First-principles data

Ru<sub>2</sub>Ba<sub>2</sub>P<sub>2</sub>N (space group C2/m), 99Ru Mössbauer resonance; DFT-r2SCAN; isomer shift at Ru nuclei with respect to a metallic Ru absorber: -0.25 mm/s; Ru quadrupole coupling constant: -0.17 mm/s; electric field gradient (EFG) V<sub>zz</sub> at ruthenium nuclei: -2.25 ×10²¹ V/m²; ruthenium electric field gradient (EFG) asymmetry parameter: 0.54
C<sub>28</sub>H<sub>28</sub>CoN<sub>2</sub>O<sub>6</sub> (space group P-1); r2SCAN+rVV10; nearest-neighbour H–C distance: 1.08 Å; nearest-neighbour C–O distance: 1.25 Å; nearest-neighbour N–C distance: 1.33 Å; closest C–C contact distance: 1.36 Å; nearest-neighbour Co–O distance: 1.97 Å
Heusler Co2FeGe (space group Fm-3m); DFT-r2SCAN; 3d-projected local density of states at the Fermi level per eV per cobalt atom: 0.11; 3d-projected local density of states at the Fermi level per eV per iron atom: 0.055; 4s-projected local density of states at the Fermi level per eV per germanium atom: 0.034; 4p-projected local density of states at the Fermi level per eV per germanium atom: 0.20
AlPd<sub>12</sub>Mg<sub>3</sub> (space group P4/mmm); DFT-r2SCAN; nearest-neighbour Pd–Al distance: 2.71 Å; closest Pd–Pd contact distance: 2.71 Å; nearest-neighbour Mg–Pd distance: 2.77 Å